Calculated properties

Calculations on Ti3MoN4 [Pm-3m] with r2SCAN yield a TDDFT absorption depth at 30.4 nm of 9.9 nm, a TDDFT absorption depth at 58.4 nm of 5.0 nm, a TDDFT reflectance at 30.4 nm of 1.56 % and a TDDFT reflectance at 58.4 nm of 23.2 %.